Computed values

Formula & Space group & Case & Functional & Result \\
\hline
ordered Mg0.25Cd0.25Zn0.5Te & Cm & (010) facet, 4.4 Å thick & PBE0@PBE & computed Eg^dir 3.836 eV \\
GeSe6Sn2 & C2/m & free-standing 2D crystal, 3 ML & HSE & valence band maximum below the vacuum level 6.30 eV \\
Pt2Si & I4/mmm & (101) surface, 9.8 Å film & GGA-PBEsol & surface formation energy 1.53 J m-2 \\
wurtzite BP & P63mc & (10-10) facet, 13.9 Å thick & HSEsol & electron affinity (EA) 4.23 eV \\